Computed values

Task: estimate the optB88-vdW result for CaCu5Si (calcium copper silicide) (P4/mmm).
Answer: mean density of states in a window of roughly ±0.2 eV centred on EF 0.267 states/eV per atom

Q: What does HSE12s give for rutile (TiO2)?
A: The highest zone-center phonon frequency of the computed cell is 854.6 cm^-1.

Task: estimate the GGA-PBEsol result for NaZn2GaO4 (sodium zinc gallium oxide) (I-42m) (ε_biax = +1% in the (110) plane).
Answer: calculated bandgap 1.53 eV

Q: What does PET-OMAD-S+D3(BJ) (machine-learned potential) give for Zn3MgCdS2Te3 (Cm)?
A: The speed of sound (shear waves, polycrystal) is 1.988 km/s and the Debye temperature ΘD from the average sound velocity is 226.6 K.